Computed values

At the HSE06 on r²SCAN geometries level, an O atom (bonded to 1 Ga and 2 Zn at 1.81 to 1.95 Å) in a-GaZnO (Ga:Zn = 1:5) (defect-free, quenched sample 6) (remark: such values missed their lab check; a learned potential made the glass) shows a ¹⁷O quadrupole coupling constant (C_Q) of 4.78 MHz.

At the LAK on r²SCAN geometries level, an O atom (bonded to 2 In and 2 Ga; 2.86 Å from the defect) at an O vacancy (charge +2; the missing O was bonded to 1 In, 1 Ga and 1 Zn; nearest metals Ga at 2.4 Å, Zn at 2.6 Å, In at 2.6 Å, Ga at 2.8 Å and Ga at 2.9 Å) in amorphous In-Ga-Zn oxide (In:Ga:Zn = 1:4:1) (remark: such values missed their lab check; a learned potential made the glass; the sign means little, as η is near 1) shows a ¹⁷O quadrupole coupling constant (C_Q) of 1.95 MHz.

At the r2SCAN level, an O atom (bonded to 3 Ga; 2.57 Å from the defect) at an O vacancy holding two H (charge 0; as two H on metals; the missing O was bonded to 3 Ga; nearest metals Ga at 2.0 Å, Ga at 2.1 Å, Ga at 2.5 Å, Ga at 3.4 Å and In at 3.5 Å) in amorphous In-Ga oxide (In:Ga = 1:5) (remark: such values missed their lab check; a learned potential made the glass) shows a ¹⁷O quadrupole coupling constant (C_Q) of 5.56 MHz and an electric field gradient asymmetry parameter of 0.27.

At the HSE06 on r²SCAN geometries level, an O atom (bonded to 2 In and 2 Zn at 1.99 to 2.26 Å) in amorphous In-Zn oxide (In:Zn = 1:2) (defect-free, quenched sample 5) (remark: such values missed their lab check; a learned potential made the glass) shows a ¹⁷O quadrupole coupling constant (C_Q) of -1.61 MHz.

According to LAK on r²SCAN geometries, an O atom (bonded to 4 In; 2.63 Å from the defect) at an O vacancy (charge +2; the missing O was bonded to 3 In and 1 Zn; nearest metals In at 2.2 Å, In at 2.3 Å, Zn at 2.7 Å, In at 2.7 Å and In at 3.4 Å) in a-InZnO (In:Zn = 5:1) (remark: such values missed their lab check; a learned potential made the glass) has a ¹⁷O quadrupole coupling constant (C_Q) of -1.94 MHz.

According to LAK on r²SCAN geometries, an O atom (bonded to 2 In and 2 Zn; to 3 In and 2 Zn without the defect; 2.63 Å from the defect) at an O vacancy holding one H (charge -1; as H on metal; the missing O was bonded to 3 In and 1 Zn; nearest metals In at 2.0 Å, In at 2.0 Å, Zn at 2.3 Å, In at 2.5 Å and In at 3.7 Å) in a-InGaZnO (In:Ga:Zn = 5:1:3) (remark: such values missed their lab check; a learned potential made the glass; it may ionize in a larger cell; metals trap two of the electrons, and in HSE06 such forms are almost never as stable as charge +1) has a ¹⁷O quadrupole coupling constant (C_Q) of -1.67 MHz.

At the LAK on r²SCAN geometries level, an O atom (bonded to 2 In, 1 Ga and 1 Zn; 2.71 Å from the defect) at interstitial H (charge -1; as a hydroxyl; nearest metals Zn at 2.3 Å, In at 2.4 Å, In at 2.5 Å, In at 3.0 Å and In at 3.2 Å) in a-InGaZnO (In:Ga:Zn = 3:1:1) (remark: such values missed their lab check; a learned potential made the glass; it may ionize in a larger cell; metals trap two of the electrons, and in HSE06 such forms are almost never as stable as charge +1) shows a ¹⁷O quadrupole coupling constant (C_Q) of 1.63 MHz.

At the HSE06 on r²SCAN geometries level, an O atom (bonded to 2 In, 1 Ga and 1 Zn; 3.88 Å from the defect) at interstitial H (charge +1; as a hydroxyl; nearest metals Zn at 2.3 Å, Ga at 2.3 Å, Zn at 2.8 Å, Ga at 2.9 Å and Ga at 3.0 Å) in a-InGaZnO (In:Ga:Zn = 1:3:2) (remark: such values missed their lab check; a learned potential made the glass; includes a lasting rearrangement of the glass) shows a ¹⁷O quadrupole coupling constant (C_Q) of -2.70 MHz.

At the HSE06 on r²SCAN geometries level, an O atom (bonded to 2 In and 1 Ga at 1.87 to 2.16 Å) in amorphous In-Ga oxide (In:Ga = 3:1) (defect-free, quenched sample 8) (remark: such values missed their lab check; a learned potential made the glass) shows a ¹⁷O quadrupole coupling constant (C_Q) of 4.41 MHz.

At the r2SCAN level, an O atom (bonded to 2 In, 1 Ga and 1 Zn at 1.91 to 2.28 Å) in a-InGaZnO (In:Ga:Zn = 2:1:2) (defect-free, quenched sample 7) (remark: such values missed their lab check; a learned potential made the glass) shows a ¹⁷O quadrupole coupling constant (C_Q) of 1.77 MHz and an electric field gradient asymmetry parameter of 0.69.

At the LAK on r²SCAN geometries level, an O atom (neighbours Zn at 2.01 Å (which has 4 O), In at 2.03 Å (4 O), In at 2.17 Å (6 O), In at 2.23 Å (6 O); 3.92 Å from the defect) at an O vacancy (charge +2; the missing O was bonded to 3 In and 1 Zn; nearest metals In at 2.3 Å, Zn at 2.4 Å, In at 2.7 Å, In at 2.8 Å and In at 3.0 Å) in a-InZnO (In:Zn = 2:1) (remark: such values missed their lab check; a learned potential made the glass; includes a lasting rearrangement of the glass) shows a ¹⁷O quadrupole coupling constant (C_Q) of -3.09 MHz and an electric field gradient asymmetry parameter of 0.18.

At the r2SCAN level, an O atom (bonded to 4 Zn; 3.81 Å from the defect) at an O vacancy (charge +2; the missing O was bonded to 1 Ga and 3 Zn; nearest metals Zn at 2.5 Å, Zn at 2.7 Å, Zn at 2.8 Å, Zn at 2.9 Å and Ga at 3.0 Å) in amorphous Ga-Zn oxide (Ga:Zn = 1:2) (remark: such values missed their lab check; a learned potential made the glass; includes a lasting rearrangement of the glass) shows a ¹⁷O quadrupole coupling constant (C_Q) of -1.92 MHz and an electric field gradient asymmetry parameter of 0.01.

At the HSE06 on r²SCAN geometries level, an O atom (bonded to 3 Ga; 2.54 Å from the defect) at interstitial H (charge +1; as a hydroxyl; nearest metals Ga at 2.4 Å, Ga at 2.5 Å, In at 2.7 Å, Ga at 2.9 Å and Ga at 3.0 Å) in amorphous In-Ga-Zn oxide (In:Ga:Zn = 2:3:1) (remark: such values missed their lab check; a learned potential made the glass; the sign means little, as η is near 1) shows a ¹⁷O quadrupole coupling constant (C_Q) of 4.31 MHz.

At the LAK on r²SCAN geometries level, an O atom (bonded to 2 In, 1 Ga and 2 Zn; to 1 In, 1 Ga and 2 Zn without the defect; 2.61 Å from the defect) at interstitial H (charge +1; as a hydroxyl; nearest metals Zn at 2.4 Å, Ga at 2.5 Å, In at 2.7 Å, In at 2.7 Å and In at 3.0 Å) in amorphous In-Ga-Zn oxide (In:Ga:Zn = 5:1:6) (remark: such values missed their lab check; a learned potential made the glass; includes a lasting rearrangement of the glass) shows a ¹⁷O quadrupole coupling constant (C_Q) of -2.13 MHz.

At the HSE06 on r²SCAN geometries level, an O atom (bonded to 3 In and 1 Zn at 2.02 to 2.21 Å) in amorphous In-Ga-Zn oxide (In:Ga:Zn = 3:2:1) (defect-free, quenched sample 4) (remark: such values missed their lab check; a learned potential made the glass) shows a ¹⁷O quadrupole coupling constant (C_Q) of 1.66 MHz.

According to r2SCAN, an O atom (bonded to 4 In; 3.40 Å from the defect) at an O vacancy (charge +2; the missing O was bonded to 4 In; nearest metals In at 2.2 Å, In at 2.6 Å, In at 2.7 Å, In at 2.8 Å and In at 3.6 Å) in amorphous In2O3 (remark: such values missed their lab check; a learned potential made the glass; includes a lasting rearrangement of the glass) has a ¹⁷O quadrupole coupling constant (C_Q) of -2.12 MHz and an electric field gradient asymmetry parameter of 0.29.

At the HSE06 on r²SCAN geometries level, an O atom (bonded to 1 In and 3 Zn; 2.81 Å from the defect) at an O vacancy (charge 0; the missing O was bonded to 2 In and 2 Zn; nearest metals In at 1.5 Å, Zn at 2.0 Å, In at 2.5 Å, Zn at 2.5 Å and Zn at 3.3 Å) in a-InZnO (In:Zn = 1:5) (remark: such values missed their lab check; a learned potential made the glass; includes a lasting rearrangement of the glass) shows a ¹⁷O quadrupole coupling constant (C_Q) of 3.94 MHz.

At the HSE06 on r²SCAN geometries level, an O atom (bonded to 1 In and 2 Ga; 3.63 Å from the defect) at interstitial H (charge +1; as a hydroxyl; nearest metals Ga at 2.5 Å, Ga at 2.7 Å, Ga at 2.7 Å, In at 2.7 Å and Ga at 3.3 Å) in a-InGaO (In:Ga = 1:2) (remark: such values missed their lab check; a learned potential made the glass) shows a ¹⁷O quadrupole coupling constant (C_Q) of 4.38 MHz.

At the r2SCAN level, an O atom (bonded to 2 In and 2 Ga; 3.04 Å from the defect) at an O vacancy holding one H (charge -1; as H on metal; the missing O was bonded to 1 In, 1 Ga and 1 Zn; nearest metals In at 1.6 Å, Zn at 1.9 Å, Ga at 2.1 Å, Ga at 3.1 Å and Ga at 3.3 Å) in a-InGaZnO (In:Ga:Zn = 1:2:1) (remark: such values missed their lab check; a learned potential made the glass; it may ionize in a larger cell; metals trap two of the electrons, and in HSE06 such forms are almost never as stable as charge +1; includes a lasting rearrangement of the glass) shows a ¹⁷O quadrupole coupling constant (C_Q) of 2.70 MHz and an electric field gradient asymmetry parameter of 0.33.

At the r2SCAN level, an O atom (bonded to 2 In and 2 Zn at 1.89 to 2.19 Å) in a-InZnO (In:Zn = 1:3) (defect-free, quenched sample 6) (remark: such values missed their lab check; a learned potential made the glass) shows a ¹⁷O quadrupole coupling constant (C_Q) of 0.63 MHz and an electric field gradient asymmetry parameter of 0.37.

According to LAK on r²SCAN geometries, an O atom (neighbours Ga at 1.87 Å (which has 4 O), Ga at 1.95 Å (5 O), Ga at 1.98 Å (4 O); 2.55 Å from the defect) at an O vacancy holding one H (charge -1; as H on metal; the missing O was bonded to 3 Ga; nearest metals Ga at 1.6 Å, Ga at 1.7 Å, Ga at 2.2 Å, Ga at 3.2 Å and Ga at 3.3 Å) in amorphous Ga-Zn oxide (Ga:Zn = 5:1) (remark: such values missed their lab check; a learned potential made the glass; metals trap two of the electrons) has a ¹⁷O quadrupole coupling constant (C_Q) of 5.36 MHz and an electric field gradient asymmetry parameter of 0.71.

At the HSE06 on r²SCAN geometries level, an O atom (bonded to 1 In and 2 Ga at 1.82 to 2.20 Å) in a-InGaO (In:Ga = 2:1) (defect-free, quenched sample 7) (remark: such values missed their lab check; a learned potential made the glass) shows a ¹⁷O quadrupole coupling constant (C_Q) of 5.05 MHz.

According to HSE06 on r²SCAN geometries, an O atom (bonded to 2 Ga and 1 Zn; 2.81 Å from the defect) at an O vacancy holding one H (charge -1; as H on metal; the missing O was bonded to 2 Ga and 1 Zn; nearest metals Ga at 1.7 Å, Ga at 2.0 Å, Zn at 2.2 Å, Ga at 3.6 Å and Ga at 3.6 Å) in a-GaZnO (Ga:Zn = 1:1) (remark: such values missed their lab check; a learned potential made the glass; metals trap two of the electrons) has a ¹⁷O quadrupole coupling constant (C_Q) of 4.96 MHz.

According to r2SCAN, an O atom (bonded to 3 In and 1 Zn; 3.25 Å from the defect) at an O vacancy (charge 0; the missing O was bonded to 3 In and 1 Zn; nearest metals Zn at 1.5 Å, In at 2.1 Å, In at 2.1 Å, In at 2.6 Å and In at 3.5 Å) in amorphous In-Ga-Zn oxide (In:Ga:Zn = 2:1:1) (remark: such values missed their lab check; a learned potential made the glass; it may ionize in a larger cell) has a ¹⁷O quadrupole coupling constant (C_Q) of 2.83 MHz and an electric field gradient asymmetry parameter of 0.62.